{"compound": "trigonal ordered Zr0.5Ti0.5S2", "space_group": "P-3m1", "system": "neutral Zr self-interstitial (Zr_i), biaxially strained by +1% in the (0001) plane, supercell of 24 atoms, pure-element chemical potentials", "method": "DFT-LDA", "remark": "doubtful: it includes the strain energy of another functional's geometry", "formation energy E_f [eV]": -3.4}
{"compound": "FeB-type MnB", "system": "(001) slab, 4.1-Å-thick slab", "method": "r2SCAN meta-GGA", "calculated Eg [eV]": 0.0, "expt.": "bulk MnB (Pnma): band gap = 0 eV (a metal, no gap)"}
{"compound": "CdZnO2", "space_group": "P3m1", "system": "neutral Zn vacancy (site 1 of 2), 32-atom cell", "method": "DFT (PBEsol)", "remark": "doubtful: the moment doesn't fit the electron count, so bands are partly filled on this k-mesh", "total spin magnetic moment of the cell [μB]": 1.742, "maximum site-projected spin moment [μB]": 0.298}
{"compound": "monoclinic W3Mo4", "space_group": "C2/m", "method": "PET-MAD-S 1.6 (machine-learned potential)", "compression modulus [GPa]": 209}
{"compound": "211 MAX phase Ti2AlC", "method": "WC", "remark": "doubtful: it includes the strain energy of another functional's geometry", "E_form [eV per atom]": -0.8}
{"compound": "Li3In", "space_group": "I4/mmm", "system": "neutral In vacancy, 32-atom cell", "method": "r2SCAN meta-GGA", "density of states N(E) averaged over approximately EF ± 0.4 eV [states/eV per atom]": 0.356}
{"compound": "gamma-AgI", "system": "Na at the Ag position (Na_Ag), site fraction 1/16", "method": "r2SCAN meta-GGA", "unit-cell edge length a [angstrom]": 6.605, "average bond length at the dopant site (4 nearest neighbors) [angstrom]": 3.028, "ΔV_atom/V_atom [%]": 1.308}
{"compound": "tetragonal SrMgSe2", "space_group": "P4/mmm", "method": "DFT (PBEsol)", "remark": "doubtful", "orientationally averaged electronic relative permittivity εr,∞": 6.810, "orientationally averaged refractive index in the long-wavelength limit": 2.610}
{"compound": "orthorhombic HfTiVN3", "space_group": "Imm2", "system": "(010) slab, 6.5-Å-thick slab", "method": "optB88-vdW", "remark": "doubtful", "maximum site-projected spin moment [μB]": 0.001}
{"compound": "NiAl3", "space_group": "R-3m", "system": "(11-20) surface, 4.3 Å film", "method": "DFT (PBEsol)", "surface energy σ [J m⁻²]": 1.6}
{"compound": "hexagonal VSSe", "space_group": "P6_3mc", "system": "2D form, 1L nanosheet", "method": "PBE+D3(BJ)", "remark": "doubtful", "density of states N(E) averaged over approximately EF ± 0.2 eV [states/eV per atom]": 0.877}
{"compound": "rhombohedral GeP3", "space_group": "R-3m", "method": "DFT (PBE)", "remark": "doubtful: it includes the strain energy of another functional's geometry", "E_form [eV per atom]": 0.0}
{"compound": "monoclinic AlInGa2O6", "space_group": "Cm", "method": "DFT (PBE)", "average bond length from Al to its 4 closest atoms [angstrom]": 1.844, "average bond length from In to its 4 closest atoms [angstrom]": 2.020}
{"compound": "wurtzite InN", "system": "(10-10) slab, 12.4-Å-thick slab", "method": "DFT (PBE)", "mean nearest-neighbour distance [angstrom]": 2.135, "slab thickness between the outermost nuclei [angstrom]": 10.37, "closest atom–atom distance [angstrom]": 2.062}
{"compound": "ZnCr2O4", "space_group": "I41/amd", "method": "PBEsol+U", "maximum site-projected spin moment [μB]": 2.783}
{"compound": "cubic ordered Al0.25Ga0.75P", "space_group": "P-43m", "method": "DFT (PBEsol)", "volume [Å³/atom]": 20}
{"compound": "orthorhombic NaTh", "space_group": "Cmmm", "method": "DFT (PBEsol)", "remark": "doubtful: the cell and its end members may not have kept one structure", "ΔH_mix from the Fm-3m end members Th and Na [meV/atom]": 380.7}
{"compound": "tetragonal Li2ZrSiO5", "space_group": "P4/nmm", "method": "revTPSS", "electron effective mass [mₑ]": 1.06}
{"compound": "tetragonal BaSrHf2O6", "space_group": "P4/mmm", "method": "r2SCAN meta-GGA", "volume [Å³/atom]": 14}
{"compound": "Sn3GeO8", "space_group": "Cmmm", "system": "neutral O vacancy (site 2 of 3), 24-atom cell", "method": "DFT (PBEsol)", "mean outward displacement of first-shell atoms from the defect site [angstrom]": -0.154, "largest atomic shift in the host crystal [angstrom]": 0.610}
{"compound": "c-BN", "method": "WC", "calculated Eg [eV]": 4.4, "expt.": "band gap = 6.0 eV (cubic (zincblende), indirect)"}
{"compound": "NbMo", "space_group": "I41/amd", "system": "(110) surface, 4.5 Å film", "method": "DFT-LDA", "work function φ [eV]": 4.6}
{"compound": "monoclinic BaCdOSe", "space_group": "Pm", "method": "r2SCAN meta-GGA", "E_form [eV per atom]": -1.7}
{"compound": "NbWS2Se2", "space_group": "Cm", "method": "DFT-LDA", "remark": "doubtful: it includes the strain energy of another functional's geometry", "E_form [eV per atom]": -0.9}